Calculated properties

Calculations on a Si interstitial in cubic ordered Ga$_{0.875}$Al$_{0.125}$As [F$\bar{4}$3m, No. 216] (atomically ordered alloy) with DFT (r2SCAN) (remark: the guest may have taken a host atom's site) yield a nearest-neighbour Si–As distance, charge state +4 of 2.37 Å.